{"compound": "gadolinium silver zinc phosphide (GdAgZnP2)", "space_group": "P3m1, No. 156", "method": "r²SCAN", "net magnetic moment μ [μ_B/atom]": 0.00}
{"compound": "KSbS2", "space_group": "C2/c", "method": "PBE", "net magnetic moment μ [μ_B/atom]": 0.00}
{"compound": "LiPH3Cl", "space_group": "Pc, No. 7", "method": "r²SCAN+rVV10", "net magnetic moment μ [μ_B/atom]": 0.00}
{"compound": "cobalt beryllium silicide (Co2Be7Si2)", "space_group": "Pm, No. 6", "method": "r²SCAN", "net magnetic moment μ [μ_B/atom]": 0.00}
{"compound": "LiSrAlAs2", "space_group": "P2/m", "method": "r²SCAN", "net magnetic moment μ [μ_B/atom]": 0.00}
{"compound": "LaYMoO6", "space_group": "Aea2", "method": "r²SCAN+rVV10", "net magnetic moment μ [μ_B/atom]": 0.00}
{"compound": "BeAg2SiO4", "space_group": "I-4, No. 82", "method": "r²SCAN", "net magnetic moment μ [μ_B/atom]": 0.00}
{"compound": "cerium lutetium neptunium oxide (CeLuNp2O6)", "space_group": "P1, No. 1", "method": "r²SCAN", "net magnetic moment μ [μ_B/atom]": 0.90}